Mn3B4 in Immm was studied in r2SCAN, where its DOS near EF (about ±0.2 eV) equals 0.275 states/eV per atom, its spin polarization ratio near the Fermi energy equals 7.61 % and its largest local magnetic moment (spin contribution) equals 2.530 μB. As measured, it has an ordered moment of 2.92 μB (powder, for Mn, Mn at 2(c) site, neutron diffraction).
NiCu3Al6 (11-20) in P3m1 (film thickness 6.1 Å) was studied in PBEsol, where its DOS near EF (about ±0.2 eV) equals 0.341 states/eV per atom.